{"formula": "hexagonal RbHSe", "sg": "P63mc, hexagonal", "xc": "hybrid DFT (HSE06)", "calculated Eg (direct) [eV]": 3.68}
{"formula": "Hg3Te2O4F4", "sg": "P-1", "xc": "hybrid DFT (HSE06)", "volume [Å³ per atom]": 21.3}
{"formula": "trigonal Ni4Be3Si3", "sg": "P3m1, trigonal", "xc": "DFT (r2SCAN)", "volumetric mass density [g/cc]": 5.29, "E_hull (compound itself excluded from the hull) [meV/atom]": 9, "cohesive energy per atom [eV atom⁻¹]": 4.84, "DOS at the Fermi level [per eV per atom]": 0.23}
{"formula": "tetragonal YCu2Sn2", "sg": "P4/nmm, tetragonal", "xc": "DFT (r2SCAN)", "integrated solar absorptance A_sol of an optically flat surface [%]": 41, "localized surface plasmon resonance quality factor −ε1/ε2 at 300 nm": 0.36, "power reflection coefficient at 300 nm [%]": 52, "luminous transmittance in daylight (10 nm film) [%]": 19}
{"formula": "tetragonal NaCa2", "sg": "I4/mmm, tetragonal", "xc": "DFT-PBEsol", "volume [Å³ per atom]": 38.9}
{"formula": "TaNbNF7", "sg": "P21", "xc": "r2SCAN+D4", "volumetric mass density [g/cc]": 4.68}
{"formula": "tetragonal RaPdH3", "sg": "I4/mmm, tetragonal", "xc": "DFT (r2SCAN)", "ΔEf [eV atom⁻¹]": -0.49}
{"formula": "ScHBr", "sg": "R-3m", "xc": "r2SCAN+rVV10", "magnetic moment per atom [μ_B/atom]": 0.00}
{"formula": "KLiS", "sg": "P4/nmm", "xc": "DFT (r2SCAN)", "volumetric mass density [g/cc]": 2.01, "E_hull (compound itself excluded from the hull) [meV/atom]": -41, "cohesive energy per atom [eV atom⁻¹]": 3.22}
{"formula": "tetragonal CaPd2Ge2", "sg": "I4/mmm, tetragonal", "xc": "r2SCAN, with faces that a learned potential relaxed and DFT didn't", "5 nm particle formation energy from slabs optimized with a machine learning potential rather than DFT [eV atom⁻¹]": -0.554}
{"formula": "tetragonal ScFeIr6", "sg": "P4/mmm, tetragonal", "xc": "DFT (r2SCAN)", "volumetric mass density [g/cc]": 18.06, "cohesive energy per atom [eV atom⁻¹]": 6.80, "DOS at the Fermi level [per eV per atom]": 0.833}
{"formula": "cotunnite-type PbBr2", "sg": "Pnma, orthorhombic", "xc": "DFT (r2SCAN)", "electronic contribution to the dielectric constant from r2SCAN": 5.56}
{"formula": "tetragonal Ti2Ag2In", "sg": "I4/mmm, tetragonal", "xc": "DFT (r2SCAN)", "ΔEf [eV atom⁻¹]": -0.08}
{"formula": "monoclinic Rb2Zn10P3I13", "sg": "Cm, monoclinic", "case": "temperature: 300", "xc": "r2SCAN+rVV10", "largest principal value of the r2SCAN BTE lattice thermal conductivity tensor at room temperature [W/m-K]": 0.29, "isotope-pure κph at room temperature, averaged over directions (BTE, r2SCAN) [W/m-K]": 0.26, "four-phonon (4ph) share of scattering among the phonons responsible for heat transport at room temperature from the Peierls–Boltzmann equation in r2SCAN [%]": 24, "thermal-conductivity-weighted median phonon mean free path at room temperature from r2SCAN BTE calculations [nm]": 5.1}
{"formula": "orthorhombic CaSc3Zn8", "sg": "Pmmm, orthorhombic", "xc": "r2SCAN+rVV10", "largest principal plasma frequency [eV]": 5.92, "difference between the maximum and minimum plasma frequencies [eV]": 3.06}
{"formula": "orthorhombic MgTaO(PO4)F2", "sg": "Cmce, orthorhombic", "xc": "DFT (r2SCAN)", "volume [Å³ per atom]": 12.6}
{"formula": "orthorhombic W3OsB2", "sg": "Fmm2, orthorhombic", "xc": "DFT (r2SCAN)", "volume [Å³ per atom]": 12.0}
{"formula": "tetragonal UO2(SO4)", "sg": "P42/m, tetragonal", "xc": "DFT (r2SCAN)", "static relative permittivity": 6.3}
{"formula": "cubic Cs2NaAsI6", "sg": "Fm-3m, cubic", "xc": "a fit to the RPA's screening (on r2SCAN's bands)", "reciprocal screening length [Å⁻¹]": 1.11}
{"formula": "SrIn2Ga2", "sg": "I4/mmm", "xc": "DFT (r2SCAN)", "volume [Å³ per atom]": 24.7}
{"formula": "rhombohedral SrSiH", "sg": "R-3m, rhombohedral", "xc": "DFT (r2SCAN)", "ξ_clean (r²SCAN) [nm]": 1657, "clean-limit London penetration depth (r2SCAN) [nm]": 112, "twice the first moment of the Eliashberg function α²F(ω) in r2SCAN [meV²]": 624, "logarithmic average phonon frequency ω_log [meV]": 24.9}
{"formula": "Ga4Si3O8", "sg": "P-1", "xc": "r2SCAN with independent particles and HSE06's gap", "electronic contribution to the relative permittivity at the independent-particle level": 4.19, "variation of the optical absorption onset with polarisation [eV]": 0.65, "theoretical maximum solar cell efficiency for a film 500 nm thick [%]": 25.4, "abs. coeff. (589 nm) [per μm]": 7.22}
{"formula": "λ-Ta2O5", "xc": "hybrid DFT (HSE06)", "calculated E_gap [eV]": 3.76, "experimental value": "Ta2O5 (phase not stated): band gap = 3.9 eV"}
{"formula": "K3(CO3)F", "sg": "R-3c", "xc": "hybrid DFT (HSE06)", "calculated Eg (direct) [eV]": 5.87}